Simulation summary

1. ScNiP [Pnma]: r2SCAN calculated density 5.39 g/cm3, formation energy ΔEcp relative to the most competing phases -68 meV atom⁻¹, cohesive energy (E_coh) 5.30 eV per atom, electronic density of states at the Fermi level N(EF) 0.05 per eV per atom